DFT results

At the ωB97X-D3(BJ) level, the transition state of the gas-phase protolysis MoHCp(CO)3 + N2H4 → Mo(NH2NH)Cp(CO)3 + H2 (singlet path) shows a H-H distance (forming bond) of 0.93 Å and a H-H Mayer bond order (forming bond) of 0.52.

According to ωB97X-D3(BJ), the first-order saddle point on the gas-phase protolysis pathway from SiHI2N(CH3)2 + HI to SiI3N(CH3)2 + H2 (singlet path) has a H-H distance (forming bond) of 0.88 Å and a H-H Mayer bond order (forming bond) of 0.48.